DFT results

Q: What does r²SCAN+D3(BJ) give for the tetragonal RbMgSb(100) surface (space group P4/nmm, No. 129) (7.3 Å film)?
A: The E_vac − E_VBM is 3.6 eV.

Q: What does r²SCAN+SOC give for the monoclinic ScSeS(001) surface (space group C2/m, No. 12) (15.1 Å film)?
A: The E_vac − E_VBM is 5.3 eV.

Q: What does r²SCAN+rVV10 give for a two-dimensional structure of monoclinic BiSb3Se4Te2 (space group Cm, No. 8) (2 layers) (remark: doubtful)?
A: The E_vac − E_VBM is 5.6 eV.

Q: What does PBEsol give for the tetragonal NaAlSe2(100) surface (space group I4/mcm, No. 140) (15.1 Å film)?
A: The E_vac − E_VBM is 6.1 eV.

Task: estimate the HSE12s result for the tetragonal GeSi2(110) surface (space group I4_1/amd, No. 141) (12.4 Å film, hydrogen-capped).
Answer: E_vac − E_VBM 5.2 eV

Q: What does HSE06 give for the orthorhombic Ca2MgPAs(110) surface (space group Cmc2_1, No. 36) (12.2 Å film)?
A: The E_vac − E_VBM is 3.5 eV.

Q: What does r²SCAN give for the orthorhombic PbSn2S2Se(110) surface (space group Cmc2_1, No. 36) (5.7 Å film)?
A: The E_vac − E_VBM is 5.0 eV.

Task: estimate the rev-vdW-DF2 result for a two-dimensional structure of trigonal Zr3SSe5 (space group P31m, No. 157) (1 layer).
Answer: E_vac − E_VBM 5.9 eV

Q: What does TM give for the (100) surface of HgZnS2 (space group Pna21) (10.2 Å film)?
A: The E_vac − E_VBM is 5.8 eV.

Q: What does r²SCAN+rVV10 give for the (010) surface of CdHgS2 (space group Pmc21) (21.5 Å film)?
A: The E_vac − E_VBM is 6.1 eV.

Task: estimate the PBEsol result for the (010) surface of Ag2Zn2TeO6 (space group C2/m) (13.8 Å film).
Answer: E_vac − E_VBM 5.1 eV

Task: estimate the TASK result for the (11-20) surface of Mg2Cd3SSe4 (space group R3m) (6.3 Å film).
Answer: E_vac − E_VBM 6.0 eV